First-principles data

When BaSrZrTiO6 (Pm) (1 + 1 superlattice) is calculated with rigid-ion Morse (force field) (remark: doubtful), the bulk elastic modulus is 173 GPa.
In the lab, GaSb (F-43m) shows a bulk modulus of 56 GPa (polycrystal, 298 K). We ran DFT (LDA) on zinc-blende gallium antimonide (F-43m) and found that its bulk elastic modulus is 57 GPa.
When trigonal HfCrN2 (P-3m1) is calculated with PET-OMat-S (machine-learned potential), the bulk elastic modulus is 223 GPa.
We ran PBE+D3(BJ) on ZrTiS4 (P-3m1) and found that its bulk elastic modulus is 41 GPa.
When TaNbCN (Pmma) (1 + 1 superlattice) is calculated with PET-OMat-S (machine-learned potential), the bulk elastic modulus is 306 GPa.
We ran MACE-MPA-0 (machine-learned potential) on hexagonal MgCu2Sn (P6_3/mmc) and found that its bulk elastic modulus is 71 GPa.
When SnSiO4 (F-43m) is calculated with DFT-PBEsol, the bulk elastic modulus is 109 GPa.
We ran MACE-MPA-0 (machine-learned potential) on monoclinic Co2NiPdSi3Ge (Pm) ((1+1) SL) and found that its bulk elastic modulus is 167 GPa.
We ran PET-OMat-S (machine-learned potential) on tetragonal TaTiCo4Al2 (P4/mmm) ((1+1) SL) and found that its bulk elastic modulus is 176 GPa.
We ran PET-OMat-S (machine-learned potential) on tetragonal Fe6NiPt (P4/mmm) ((1+1) SL) (remark: doubtful: it relaxed to a cell whose proportions differ from the given one's by over 8%) and found that its bulk elastic modulus is 135 GPa.
We ran PET-MAD-S 1.6+D3(BJ) (machine-learned potential) on orthorhombic Ti2PdPtGeSi (Pmm2) ((1+1) SL) and found that its bulk elastic modulus is 155 GPa.
When monoclinic In4AsPSb2 (Pm) ((1+1) SL) is calculated with SevenNet-0 (machine-learned potential), the bulk elastic modulus is 38 GPa.
We ran MACE-MPA-0+D3(BJ) (machine-learned potential) on tetragonal NaLiTe (P4/nmm) and found that its bulk elastic modulus is 26 GPa.
We ran PET-OMat-S (machine-learned potential) on trigonal Hf2TiCrN4 (P-3m1) ((1+1) SL) and found that its bulk elastic modulus is 227 GPa.
We ran MACE-MPA-0+D3(BJ) (machine-learned potential) on hexagonal In2AlGaO6 (P-6m2) ((1+1) SL) and found that its bulk elastic modulus is 176 GPa.
We ran SevenNet-l3i5 (machine-learned potential) on orthorhombic TiRuPtCu (Pmmm) (remark: doubtful: it relaxed to a cell whose proportions differ from the given one's by over 8%) and found that its bulk elastic modulus is 201 GPa.
We ran PET-OMat-S+D3(BJ) (machine-learned potential) on trigonal CdZn3Se2Te2 (P3m1) and found that its bulk elastic modulus is 50 GPa.
When cubic GaZnSb (F-43m) is calculated with DFT-PBEsol, the bulk elastic modulus is 55 GPa.
We ran MACE-MPA-0 (machine-learned potential) on NiVPt (P4/nmm) (1 + 1 superlattice) and found that its bulk elastic modulus is 151 GPa.
We ran GFN1-xTB (tight binding) on orthorhombic SnGeSi4 (Pmma) ((2+2) SL) and found that its bulk elastic modulus is 78 GPa.
When orthorhombic SrGaSi (Pmma) ((1+1) SL) is calculated with PET-OMat-S (machine-learned potential), the bulk elastic modulus is 48 GPa.
When InGaSb2 (P-4m2) (3 + 3 superlattice) is calculated with PET-OMat-S (machine-learned potential), the bulk elastic modulus is 39 GPa.
We ran PET-OMat-S (machine-learned potential) on Hf2ZrCN2 (P3m1) and found that its bulk elastic modulus is 231 GPa.
When orthorhombic Co2Pt2CuNi (Pmn2_1) ((2+2) SL) is calculated with EAM (force field), the bulk elastic modulus is 196 GPa.